Compound  Space group  System  Theory  Result
PbSi2Ge3  Imm2  (010) surface, 6.1 Å film  PBEsol  surface energy per unit area 0.98 J m-2
Cd2Zn3Se2Te3  R3m, No. 160  -  PBE  lowest optical phonon frequency at Γ (imaginary shown as negative) 22.57 cm⁻¹